DFT results

[HSEsol] Sr2AgAl in Fm-3m, on the lattice of Sr2AgZn: density of states N(E) averaged over approximately EF ± 0.2 eV = 0.654 states/eV per atom, ⟨vF⟩ = 5.364 10⁵ m/s
[r²SCAN] BaLaSc2O6 in #225: mean atomic volume = 13.9 Å3/atom
[SevenNet-l3i5 (machine-learned potential)] Sr2SnO3F2 in #129: isotropic shear modulus μ (Hill approximation) = 23.17 GPa, Young's modulus (Voigt–Reuss–Hill average) = 63.61 GPa, stiffness matrix element C11 = 144.8 GPa, stiffness matrix element C12 = 62.65 GPa, stiffness matrix element C13 = 55.43 GPa, stiffness matrix element C33 = 117.3 GPa
[PET-OMAD-S+D3(BJ) (machine-learned potential)] Li3VTe4 in P-43m: mean atomic volume = 28.7 Å3/atom
[HSE12s] HfNbV4 in #216: density of states N(E) averaged over approximately EF ± 0.2 eV = 1.586 states/eV per atom
[HSE06] LaRu2Si2N in #139: calculated bandgap energy = 0.00 eV
[HSE06] Ba3In2As3P in #5: calculated bandgap energy = 1.50 eV
[r²SCAN] KH2I in #59: density = 2.149 g/cm^3, mean nearest-neighbor separation = 2.124 Å, cell parameter a = 4.908 Å, b-axis lattice constant = 4.997 Å, unit-cell parameter c = 10.59 Å, ⟨d⟩ from the K site to its 14 NNs = 4.090 Å
[HSE06] ScZrAuZn in #99 (remark: doubtful: it includes the strain energy of another functional's geometry): heat of formation = -0.48 eV/atom
[r²SCAN] HfZr2C2 in #166: c-axis resistivity–mean free path product = 35.41 10⁻¹⁶ Ω m²
[r²SCAN] ordered Hg0.75Zn0.25Se0.5Te0.5 in #160: heat of formation = -0.30 eV/atom
[PBEsol+DMFT] CrNi2Pd in #123: largest paramagnetic-state d-shell local moment at long times = 3.693 Bohr magnetons, maximum equal-time d-shell moment = 3.907 Bohr magnetons
[PBEsol] Na4H4TeS3 in #1: calculated bandgap energy = 0.68 eV
[PBEsol+DMFT] palladium diselenide in #58: largest paramagnetic-state d-shell local moment at long times = 0.090 Bohr magnetons, maximum equal-time d-shell moment = 0.890 Bohr magnetons, m*/m_band = 1.104
[HSE06] wurtsalt ZnZrN2 in P3m1, at 5 GPa: calculated Eg^dir = 3.910 eV
[LDA] GeSi6C in #156: mean atomic volume = 17.7 Å3/atom